Calculated properties

[vdW-DF] NiF₃ (R-3, no. 148), (11-20)-oriented surface, 7.2 Å thick layer: maximum local spin moment = 0.842 μB
[vdW-DF-cx] LaAg₂Zn (R-3m, no. 166), neutral antisite Zn on the La sublattice, vs. pure elements, 32 atoms/cell (remark: doubtful: it includes the strain energy of another functional's geometry): defect formation enthalpy ΔHf = 2.33 eV
[LDA+SOC] UPS (P4/nmm), (100) surface, 14.8 Å film: net magnetization = 0.26 μ_B/atom
[WC] HfNi6Sb (P4/mmm): computed energy band gap = 0.00 eV
[PET-MAD-S 1.6 (machine-learned potential)] CuAgHgSnTe₄ (C2, no. 5): V/N = 32.2 Å³/atom
[PBEsol] CuSiO₃ (Pmma, no. 51) (remark: not the ground state): maximum local spin moment = 0.695 μB
[PBEsol] KPrS₂ (R-3m, no. 166), (11-20)-oriented surface, 4.1 Å thick layer: net magnetization = 0.50 μ_B/atom
[r2SCAN] Ir₂Co₅ (R-3m, no. 166), (11-20)-oriented surface, 5.2 Å thick layer: density of states within about 0.2 eV of the Fermi energy = 0.842 states/eV per atom, electron spin polarization in an energy window around EF = -55.43 %, maximum local spin moment = 2.065 μB
[PBEsol] RhAsS (Pca2₁, no. 29), (010)-oriented surface, 5.8 Å thick layer: conduction band minimum below the vacuum level = 4.61 eV
[r2SCAN] Co₃Ag (P-6m2, no. 187), (11-20)-oriented surface, 5.2 Å thick layer: density of states within about 0.2 eV of the Fermi energy = 0.775 states/eV per atom, maximum local spin moment = 2.081 μB
[MACE-MPA-0+D3(BJ) (machine-learned potential)] Bi₁₂SnO₂₀ (I23, no. 197), Se substitutional on O (3-fold site), 1 out of 20: substitution energy = 2.31 eV
[HSE06] BaCuAs (P2₁3, no. 198), (001)-oriented surface, 16.5 Å thick layer: computed energy band gap = 1.37 eV